Simulation summary

Calculations on a •N≡Ga3 dangling bond with the N replaced by S, near the interface of Si<sub>3</sub>N<sub>4</sub> on polar-face GaN (depth 1.0 Å in the GaN, N-polar (000-1) face against Si<sub>3</sub>N<sub>4</sub>, interface 2) with HISS (remark: one site in one model; not checked against measurements) yield a passivation reaction energy (negative if exothermic) exchanging atoms with orthorhombic S8 and N2 molecules (Fermi level at mid-gap of GaN) of -1.40 eV.